First-principles data

| formula | theory | density of states within about 0.4 eV of the Fermi energy [states/eV per atom] | intraband plasma frequency ω_p (isotropic average) [eV] | orientation-averaged ρλ product [10⁻¹⁶ Ω m²] |
|---|---|---|---|---|
| CsCl-type TaMo | DFT (r2SCAN) | 0.654 | 8.189 | 6.819 |